Computed values

* monoclinic HfO2 [P21/c], F on O's site next to Ti on Hf's site, charge -1, spin 1, on the O site with 3 Hf at a mean 2.08 Å, about C1 symmetry, nucleus: O with 2 Hf at 1.98 to 2.06 Å and 1 Ti at 2.13 Å, 2.13 Å from the atom with the most spin: DD-PBE0 on HSE06 geometries isotropic ¹⁷O hyperfine constant A_iso 1.64 MHz, anisotropic ¹⁷O hyperfine coupling constant b (A∥ = a + 2b) -0.57 MHz, net unpaired spin inside the atomic Voronoi polyhedron 0.021 electrons